Computed values

With LAK on r²SCAN geometries, we obtain for InN in the P63mc structure containing 4.5×10²⁰ tin impurities per cubic centimeter on 1.39% of the indium lattice positions (regularly spaced neutral dopants, constrained to the pristine r2SCAN cell, no SO coupling) (remark: not checked against measurements) a band velocity relative to the undoped band's (corrected for the array's band folding, at the Fermi surface) of 1, a spectral weight kept by the unfolded band (at the Fermi surface) of 99 %, a share of the band on Sn (at the Fermi surface) of 0.7 % and a share of the band on the replaced atom before doping (at the Fermi surface) of 0.6 %.
Calculations on a Zn atom (bonded to 3 O; to 4 O without the defect; 2.32 Å from the defect) at interstitial H (charge -1; as a hydroxyl; nearest metals Zn at 2.3 Å, Zn at 2.3 Å, Zn at 2.6 Å, Zn at 2.7 Å and In at 2.8 Å) in amorphous oxide with a metal composition of In:Ga:Zn = 1:3:6 with HSE06 on r²SCAN geometries (remark: such values missed their lab check; a learned potential made the glass; metals trap two of the electrons, and in HSE06 such forms are almost never as stable as charge +1) yield a quadrupole coupling C_Q of ⁶⁷Zn of -15.0 MHz.
With binary-encounter-Bethe (BEB) theory on G0W0 levels//ωB97X-D3(BJ), we obtain for gaseous Li(O2CH) (name: (formato)lithium) (remark: not checked against measurements) a total electron-impact ionization cross section at 12 eV of 0.272 Å², a total electron-impact ionization cross section at 15 eV of 0.958 Å², a total electron-impact ionization cross section at 20 eV of 2.36 Å², a total electron-impact ionization cross section at 30 eV of 4.45 Å², a total electron-impact ionization cross section at 50 eV of 6.36 Å² and a total electron-impact ionization cross section at 70 eV of 6.95 Å².
With HSE06, we obtain for Sr at the Ti position in macedonite (lead titanium oxide) (remark: a further charge may be stable) a highest stable charge of 0.00 e and a lowest stable charge of -2 e.
Calculations on the reaction N2O* → NO* + N* on Mo(110) precovered with 1.1 PhMe per nm² (1.75 nm² cell) with RPBE//rev-vdW-DF2 (remark: the clean surface's cell may differ in width; the clean surface's value is doubtful) yield an energy of the transition state less that on the clean surface, both relative to the gas of -0.09 eV.
Calculations on a Zn atom (bonded to 5 O; 3.48 Å from the defect) at an O vacancy holding two H (charge +2; as one H on metal and a hydroxyl; the missing O was bonded to 3 In; nearest metals In at 2.0 Å, In at 2.1 Å, In at 2.3 Å, Zn at 3.4 Å and In at 3.6 Å) in amorphous oxide of In and Zn in the atomic ratio 5:1 with LAK on r²SCAN geometries (remark: such values missed their lab check; a learned potential made the glass) yield a quadrupole coupling C_Q of ⁶⁷Zn of -18.1 MHz.
With rev-vdW-DF2//r²SCAN+rVV10, we obtain for the reaction O-AlMe(OiPr)* + H2O → O-Al(OH)(OiPr)* + CH4 (co-reactant's ligand exchange; following O-H* + AlMe2(OiPr) → O-AlMe(OiPr)* + CH4; the grafted Al is bonded to two O and one OH of the surface) on hydroxylated monoclinic-phase ZrO2(001) at 7.5 bridging OH per nm² (simulation box cross-sectional area: 1.07 nm2) (remark: r2SCAN+rVV10 missed its lab check on barriers) an activation barrier (from the adsorbed state) of 0.85 eV, a transition-state energy (relative to the separated reactants) of -0.05 eV and a reverse barrier (from the adsorbed products) of 1.07 eV.
Calculations on Mo at the Al position in aluminium nitride (charge +2, spin 1/2, about Cs symmetry, nucleus: N with 1 Mo at 1.95 Å and 3 Al at 1.96 Å, 1.95 Å from the atom with the most spin) with DD-PBE0 on HSE06 geometries yield an isotropic ¹⁴N hyperfine coupling a of -2.03 MHz, an axial ¹⁴N hyperfine coupling b (A∥ = a + 2b) of 3.25 MHz, a quadrupole coupling eQVzz/h of ¹⁴N of -0.82 MHz and a net spin on the atom (in its Voronoi cell) of 0.054 electrons.
Calculations on Zr solute substituting for Ta at the edge dislocation with Burgers vector 1/2⟨111⟩ in tantalum metal (#229) (Burgers vector b = 1/2⟨111⟩, ξ = ⟨112⟩, glide on (110), linear defect density of 1 per 8.0 Å) with PBEsol yield a distance from Zr to its nearest atom (in the bulk) of 2.89 Å and a Löwdin charge of Zr (in the bulk) of -0.04 e.
With HSE06 on r²SCAN geometries, we obtain for an O atom (bonded to 2 Ga and 2 Zn; 3.22 Å from the defect) at an O vacancy (charge +2; the missing O was bonded to 3 Ga; nearest metals Ga at 1.6 Å, Ga at 2.2 Å, Ga at 2.6 Å, Ga at 3.3 Å and Ga at 3.4 Å) in amorphous oxide of Ga and Zn in the atomic ratio 5:1 (remark: such values missed their lab check; a learned potential made the glass; includes a lasting rearrangement of the glass) a quadrupole coupling C_Q of ¹⁷O of 2.66 MHz.
Calculations on P trapped at a vacancy of Al in PtAl2 (Fm-3m) (P next to 4 Pt and 6 Al) with r2SCAN (remark: rough, from a coarse k-mesh) yield a relaxation volume of -2.5 Å³.
With RPBE, we obtain for diffusion of the pair of substitutional P and a vacancy on Si sites in bulk C54 TiSi2 (remark: the same calculation in r2SCAN missed its lab check) a migration barrier of 0.60 eV.
With ωB97M-V/SMD//B3LYP-D4, we obtain for the aqueous cleavage of the Sn-O bond of Sn(OH)3-OSn(OH)3 (a cluster model of SnO2) by H3PO4 (3 further explicit waters, etchant at 1 mol/L, a path on which the metal first binds the new group) (remark: this method missed its lab check; the metal has fewer neighbors than in many solids, so may react far more easily than its film; the metal may hold too few waters; ωB97M-V's barriers on metals are below measured ones; forms with a further bridge, which can be much lower, were left out) a gas-phase electronic part of the Gibbs energy barrier at 25 °C of 163.7 kJ/mol, a continuum solvation part of the Gibbs energy barrier at 25 °C of -105.2 kJ/mol, a zero-point part of the Gibbs energy barrier at 25 °C of -6.4 kJ/mol, a thermal enthalpy part of the Gibbs energy barrier at 25 °C of 0.7 kJ/mol and an entropic (-TΔS) part of the Gibbs energy barrier at 25 °C of -3.4 kJ/mol.
Calculations on an O atom (bonded to 5 Zn at 1.95 to 2.27 Å) in amorphous oxide of Ga and Zn in the atomic ratio 1:5 (melt-quench model no. 7, without defects) with r2SCAN (remark: such values missed their lab check; a learned potential made the glass; the sign means little, as η is near 1) yield a quadrupole coupling C_Q of ¹⁷O of -3.21 MHz and a field-gradient asymmetry η of 0.94.
Calculations on Be diffusion by exchange with a vacancy in tantalum mononitride (#189) (on the Ta sublattice, in a pair with one Ta vacancy) with PBEsol on r²SCAN geometries (remark: the same calculation in r2SCAN missed its lab check; may not be converged with the cell's size) yield an activation energy of diffusion at a fixed vacancy concentration of 4.04 eV.
With ωB97M-V//r²SCAN+rVV10, we obtain for the reaction Ti* + NbCl5(g) → [1 Nb in Ti's place, with 1 Cl adsorbed]* + TiCl4(g) at a top Ti atom (originally bonded to 5 O) on bare TiO2 anatase (101) (periodic surface cell, 1.55 nm² in area) (remark: not checked against measurements) a reaction energy of the conversion of -1.01 eV.
With r²SCAN with HSE06 band edges, we obtain for interstitial Pd in zinc-blende ZnS (F-43m) (in the growth that favours it most, with chemical potentials relative to the elements of -0.14 eV for Pd) (remark: a lower state may be missing; not checked against measurements) a formation energy with Fermi level at valence band top (charge +2) of 0.90 eV, a formation energy with Fermi level at valence band top (charge +1) of 1.14 eV, a formation energy with Fermi level at valence band top (charge 0) of 2.07 eV and a formation energy with Fermi level in mid gap of 2.07 eV.
With harmonic transition-state theory on RPBE//rev-vdW-DF2, we obtain for CH3F* → CH3* + F* on Pt(111) a log10 of the backward rate constant in s⁻¹ (300 °C, per site at unit coverages) of -2.3 and a log10 of the reaction probability per collision from the gas (300 °C) of -20.8.
Calculations on palladium interfacial diffusion at the coincidence-lattice interface of Cu(111) against Ru(0001) (13:12 coincidence cell, rotation angle 16.1°, Ru strained by -2.7% and -2.7%) with r2SCAN (remark: this method missed its lab check; an idealized interface) yield an energy of the substitutional Pd above the most stable state of Pd there of 0.00 eV and an energy of the pair of substitutional Pd and a vacancy on Cu sites above the most stable state of Pd there of 0.82 eV.
Calculations on vanadium (V, which isn't a vacancy) on Si's site next to a vacancy of C in 4H-SiC (P63mc) (4H polytype, charge 0, spin 1/2, on the hexagonal site of C and the hexagonal site of Si, about Cs symmetry, nucleus: Si with 4 C at 1.87 to 1.90 Å, 3.13 Å from the atom with the most spin, mean of 4 alike) with DD-PBE0 on HSE06 geometries (remark: the isotropic part lacks core polarization) yield an isotropic ²⁹Si hyperfine coupling a of -19.8 MHz and an axial ²⁹Si hyperfine coupling b (A∥ = a + 2b) of -0.91 MHz.
Calculations on germanium dangling bond with two Ge neighbors and one O neighbor, near the interface between Ge(001) and Al2O3 (0.9 Å into the Ge from interface 1, the upper (001) face of Ge against Al2O3, total charge 0, reaction: Ge• + HF → Ge-F + H) with RPBE + transition-state theory with a kT/h prefactor (remark: one path at one site in one model; the released atom ends up bonded, not free; a carrier stays in the bands, so the reacting atoms have another charge; not checked against measurements) yield a log10 of the zero-point-corrected forward rate per second (at 125 °C) of 2.7 and a log10 of the zero-point-corrected forward rate per second (at 400 °C) of 7.1.
With a mean-field microkinetic model on r²SCAN+rVV10//rev-vdW-DF2 (worse than guessing on published processes), we obtain for Ir growth on Ir(100) by thermal ALD with alternating Ir(C2H4)2Cp and HCOOH pulses (doses: 10 Pa for 2 s then 100 Pa for 10 s, with 5 s purges) (remark: this model missed its lab check; the model has no sink for the precursor's carbon, so any that stays limits growth; no growth of Ir, with solid C favoured; that may be false, as this functional puts deposition too far uphill) a net Ir growth per cycle (100 °C) of 0.00 atoms/nm², a net Ir growth per cycle (200 °C) of 0.00 atoms/nm² and a net Ir growth per cycle (300 °C) of 0.00 atoms/nm².
With HSE06, we obtain for Pd at the Sn position in inverse spinel dizinc stannate (#91) (remark: less sure for a partly filled d or f shell; the host's gap may be too narrow) a transition level above valence band (0/-1) of 2.94 eV and a transition level below conduction band (0/-1) of 0.37 eV.
With LAK on r²SCAN geometries, we obtain for an O atom (of a hydroxyl; neighbours Ga at 1.88 Å (which has 4 O), In at 2.22 Å (5 O); H at 0.978 Å; 0.98 Å from the defect) at interstitial H (charge +1; as a hydroxyl; nearest metals Ga at 2.3 Å, Zn at 2.5 Å, In at 2.6 Å, Ga at 3.0 Å and In at 3.2 Å) in amorphous oxide with a metal composition of In:Ga:Zn = 2:3:1 (remark: such values missed their lab check; a learned potential made the glass) a quadrupole coupling C_Q of ¹⁷O of 7.44 MHz and a field-gradient asymmetry η of 0.69.
Calculations on the decomposition of adsorbed SiI2 to adsorbed SiI and adsorbed I on silicon-terminated NbSi2(10-12) with 15.6 preadsorbed silicon atoms per square nanometer (slab area 1.53 × 10⁻¹⁴ cm² per cell) with rev-vdW-DF2 (remark: this method missed its lab check on clean surfaces' barriers; the surface itself rearranges; the layer rearranges into a lower form than its reference; an adsorbed state may be short-lived; the layer has a lower arrangement that the search missed; the layer is metastable) yield an activation barrier from the adsorbed reactant of 0.10 eV and a reverse activation barrier from the separately adsorbed products of 0.56 eV.
With transition-state theory with Eckart tunneling on ωB97M-V//ωB97X-D3(BJ), we obtain for the gas-phase protolysis Cu(hfac)(vtms) + HI → Cu(vtms)I + Hhfac (Hhfac: hexafluoroacetylacetone (enol), hfac: hexafluoroacetylacetonate, vtms: vinyltrimethylsilane, SiC5H12) (remark: this method missed its lab check on rates) a log10 of the rate constant in cm³ molecule⁻¹ s⁻¹ (100 °C, high-pressure limit) of -15.5, a log10 of the rate constant in cm³ molecule⁻¹ s⁻¹ (200 °C, high-pressure limit) of -15.2, a log10 of the rate constant in cm³ molecule⁻¹ s⁻¹ (300 °C, high-pressure limit) of -15.0 and a log10 of the rate constant in cm³ molecule⁻¹ s⁻¹ (400 °C, high-pressure limit) of -14.8.
Calculations on the reaction N-H* + N-Ti(OiPr)3* → (N)2Ti(OiPr)2* + iPrOH (later ligand exchange; following N-H* + Ti(OiPr)4 → N-Ti(OiPr)3* + iPrOH; the grafted Ti is bonded to one NH of the surface) on (0001) face of β-Si3N4 bearing 6.0 NH2 and 6.0 NH per 100 Å² (simulation box cross-sectional area: 1.50 nm2) with RPBE//r²SCAN+rVV10 (remark: not checked against measurements) yield a reaction energy (to the separated products, at the best site found) of 1.13 eV.
With RPBE, we obtain for a lone Os ad-atom on Rh(100) (remark: the same calculation in r2SCAN+rVV10 missed its lab check on barriers) a hopping diffusion barrier in the easiest direction of 1.311 eV and a barrier for exchange with a surface atom of 0.591 eV.
Calculations on an O atom (bonded to 1 In and 2 Ga; 3.80 Å from the defect) at an O vacancy (charge 0; the missing O was bonded to 1 In and 2 Ga; nearest metals Ga at 1.3 Å, In at 1.9 Å, Ga at 2.0 Å, Zn at 3.3 Å and Ga at 3.4 Å) in amorphous In-Ga-Zn oxide (In:Ga:Zn = 1:4:1) with HSE06 on r²SCAN geometries (remark: such values missed their lab check; a learned potential made the glass) yield a quadrupole coupling C_Q of ¹⁷O of 6.40 MHz.
Calculations on the reaction NH3* + F* → NH2* + HF* on Al/Cu-terminated θ-CuAl2(101) with optB88-vdW//rev-vdW-DF2 (remark: the same calculation in rev-vdW-DF2 missed its lab check; a lower minimum lies just before the saddle) yield an activation barrier from the separately adsorbed reactants of 1.36 eV.
Calculations on the aqueous conversion of [Fe(C6H5O7)(OH)(H2O)2]²⁻ (octahedral, quintet, ligand bound by 1 alcohol OH and 2 carboxyl O, protonated at coordinated alcohol O) to [Fe(C6H5O7)(OH)(H2O)3]²⁻ (octahedral, quintet, ligand bound by 1 alcohol OH and 1 carboxyl O, protonated at coordinated alcohol O) (balanced by liquid water; ligand, in any protonation state: citrate) with r²SCAN-D4/SMD//B3LYP-D4 with no outer waters (remark: not checked against measurements) yield a standard Gibbs energy change at 25 °C of 26.1 kJ/mol.
With r²SCAN+rVV10, we obtain for an α-In2Se3-type monolayer of In2SSe2 (Se-In-S-In-Se from the bottom) (uniform polarization reversal at fixed lattice, starting with the fourfold metal below and sixfold above, s is the path length over all atoms) (remark: not checked against measurements) an electrostatic potential step at s = 2.19 Å (vacuum above minus below) of -0.39 V and an electrostatic potential step at s = 2.45 Å (vacuum above minus below) of 0.00 V.